First-principles data

B4Co2V (space group Immm) was studied in PET-OMat-S (machine-learned potential), where its volume equals 7.8 Å³/atom.

Fe2GaIn3Se8 (space group C2) was studied in PBEsol, where its volume equals 25.8 Å³/atom.

NbCo2Ni (space group R-3m) was studied in SevenNet-l3i5 (machine-learned potential), where its volume equals 12.1 Å³/atom.

Within PET-OMat-S (machine-learned potential), Au2Cr3Pt3 (space group Cmmm) (remark: not the ground state) is found to have a volume of 15.7 Å³/atom.

Within r2SCAN, Cu3Ge (space group P63/mmc) (remark: doubtful) is found to have a volume of 12.4 Å³/atom.

Within HSE06, Cu2S3SiTeZn (space group Cm) is found to have a volume of 20.0 Å³/atom.

Within SevenNet-0+D3(BJ) (machine-learned potential), monoclinic copper germanium sulphide is found to have a volume of 18.0 Å³/atom.

AsClSe (space group P2_1/m) was studied in MACE-MPA-0+D3(BJ) (machine-learned potential), where its volume equals 25.4 Å³/atom.